When the Σ35 (513)[11-2] symmetric tilt grain boundary in L12 Al3Sc is calculated with RPBE (remark: not checked against measurements), the grain boundary energy per unit area is 0.875 J m-2.
When the Σ11 (113)[1-10] symmetric tilt grain boundary in fluorite NiSi2 is calculated with PBEsol (remark: not checked against measurements), the grain boundary energy per unit area is 0.720 J m-2.